According to HSE, CH on P's site in free-standing monolayer phosphorene (remark: not checked against measurements) has a formation energy when neutral (from graphite, H2 gas and black P) of 0.54 eV and a formation energy when neutral (with P from the monolayer itself and the rest from the elements) of 0.55 eV.

According to r2SCAN+rVV10, O on S's site beside O on S's site across the layer in free-standing monolayer 2H-MoS2 (remark: a lower bound, as the guest's own compounds aren't counted; not checked against measurements) has an E^f(q = 0) at the Mo-rich limit, O chemical potential set by gaseous O₂ of -5.61 eV and an E^f(q = 0) at the S-rich limit, O chemical potential set by gaseous O₂ of -2.84 eV.

According to HSE, OH on Se's site in free-standing monolayer InSe (remark: a lower bound, as the guest's own compounds aren't counted; not checked against measurements) has a neutral formation energy, In-rich, with O from O₂ gas and H from H₂ gas of -1.62 eV and a neutral formation energy, Se-rich, with O from O₂ gas and H from H₂ gas of -0.33 eV.

At the r2SCAN+rVV10 level, N substituting for Se in an isolated 2H-WSe₂ monolayer biaxially stretched by 4% (remark: a lower bound, as the guest's own compounds aren't counted; not checked against measurements) shows an E^f(q = 0) at the W-rich limit, N chemical potential set by gaseous N₂ of 0.79 eV and an E^f(q = 0) at the Se-rich limit, N chemical potential set by gaseous N₂ of 1.53 eV.

At the rev-vdW-DF2 level, CN_Te defect in free-standing single-layer 2H-MoTe₂ (remark: not checked against measurements) shows a formation energy when neutral (from graphite, N2 gas and solid Te) of 2.26 eV.

According to rev-vdW-DF2, W_Zr defect in a free-standing 1T-ZrSe₂ monolayer (remark: not checked against measurements) has a formation energy when neutral (from bcc W and hcp Zr) of 4.08 eV.

At the HSE level, Bi on Sn's site in free-standing monolayer 1T-SnSe2 (remark: a lower bound, as the guest's own compounds aren't counted; not checked against measurements) shows an E_f(q = 0), Sn-rich, μ_Bi = μ(solid Bi) of 1.16 eV and an E_f(q = 0), Se-rich, μ_Bi = μ(solid Bi) of -0.06 eV.

According to HSE, Al on Ga's site in free-standing monolayer GaS (remark: not checked against measurements) has a formation energy when neutral (from fcc Al and solid Ga) of -0.55 eV.

At the r2SCAN+rVV10 level, SH on N's site in free-standing monolayer h-BN (remark: a lower bound, as the guest's own compounds aren't counted; not checked against measurements) shows a formation energy when neutral (B-rich, with S from α-S and H from H2 gas) of 0.66 eV and a formation energy when neutral (N-rich, with S from α-S and H from H2 gas) of 3.35 eV.

At the rev-vdW-DF2 level, N_Se defect in a free-standing 1T-HfSe₂ monolayer (remark: depends on the cell's size; not checked against measurements) shows an E^f[D^0] with N₂ gas and solid Se as reservoirs of 0.17 eV.

At the rev-vdW-DF2 level, Re_Hf defect in a free-standing 1T-HfS₂ monolayer (remark: not checked against measurements) shows a formation energy when neutral (from hcp Re and hcp Hf) of 4.77 eV.

At the r2SCAN+rVV10 level, P adsorbed on free-standing single-layer 2H-WS₂ (remark: the same atoms are lower as another defect; not checked against measurements) shows a formation energy when neutral (from black P) of 2.98 eV.

According to r2SCAN+rVV10, V_Se–N_Se vacancy–substitution complex, coplanar, in isolated monolayer 2H-MoSe₂ (remark: not checked against measurements) has an E^f[D^0] with N₂ gas and solid Se as reservoirs of 4.23 eV.

According to r2SCAN+rVV10, Sb-doped puckered SnS monolayer, Sb on the Sn sublattice, free-standing (remark: a lower bound, as the guest's own compounds aren't counted; not checked against measurements) has an E_f(q = 0), Sn-rich, μ_Sb = μ(solid Sb) of 1.48 eV and an E_f(q = 0), S-rich, μ_Sb = μ(solid Sb) of 0.71 eV.

At the rev-vdW-DF2 level, Ag on Sn's site in free-standing monolayer SnO (remark: a lower bound, as the guest's own compounds aren't counted; not checked against measurements) shows an E^f(q = 0) at the Sn-rich limit, Ag chemical potential set by bulk fcc Ag of 3.16 eV and an E^f(q = 0) at the O-rich limit, Ag chemical potential set by bulk fcc Ag of 0.54 eV.

At the rev-vdW-DF2 level, Hf adatom on freestanding monolayer 1T-PtSe₂ (remark: the same atoms are lower as another defect; not checked against measurements) shows a formation energy in the 0 charge state from hcp Hf of -0.05 eV.